DFT results

harmonic transition-state theory on optB88-vdW//rev-vdW-DF2 run on splitting of chemisorbed CHOH into adsorbed HCO and a hydrogen adatom on Si-terminated MoSi2(112) with the tetragonal structure (remark: the same calculation in rev-vdW-DF2 missed its lab check on barriers) finished: log10 of the reverse rate constant in s⁻¹ at 300 °C, per site at unit coverages = 1.2
harmonic transition-state theory on r²SCAN+rVV10//rev-vdW-DF2 run on the reaction CH2CH2I* → CH2ICH* + H* on Ru(0001) (remark: the same calculation in rev-vdW-DF2 missed its lab check on barriers; only an estimate, as no saddle converged; a reactant or product has no intact minimum) finished: log10 of the reverse rate constant in s⁻¹ at 300 °C, per site at unit coverages = 9.1